When a (210)-oriented CsF3GaH2N surface (P212121, #19) is calculated with DFT (r2SCAN), the surface energy is 0.15 J/m².
We ran DFT (r2SCAN) on the (11-20) surface of ScInAl2O6 (P-3m1) and found that its surface energy is 1.49 J/m².
We ran DFT (r2SCAN) on the (010) surface of LiSi2P3 (Cmc21) and found that its surface energy is 0.67 J/m².
When the (111) surface of Li2FeAlO4 (P2/m) is calculated with r2SCAN+U, the surface energy is 0.93 J/m².
When a (001)-oriented Nb2S4Sb3 surface (Pm, #6) is calculated with r2SCAN+D4, the surface energy is 0.23 J/m².
We ran DFT (r2SCAN) on a (101)-oriented Lu12NO41PZr11 surface (Cm, #8) and found that its surface energy is 1.29 J/m².
When a (11-1)-oriented BeBr12Ta2Zr4 surface (P-1, #2) is calculated with r2SCAN+rVV10, the surface energy is 0.30 J/m².
We ran DFT (r2SCAN) on a (110)-oriented InNaTe surface (Cmcm, #63) and found that its surface energy is 0.34 J/m².
We ran DFT (PBEsol) on a (110)-oriented Ir4N6Pd15Ti13 surface (Pm-3m, #221) and found that its surface energy is 2.50 J/m².
We ran DFT (r2SCAN) on the (151) surface of Sc8ThGe2S8 (C2) and found that its surface energy is 0.66 J/m².
We ran DFT (r2SCAN) on the (20-1) surface of Fe2Al2Ge (C2/m) and found that its surface energy is 1.44 J/m².
We ran DFT (r2SCAN) on the (10-11) surface of LiLa3SiS7 (P63) and found that its surface energy is 0.82 J/m².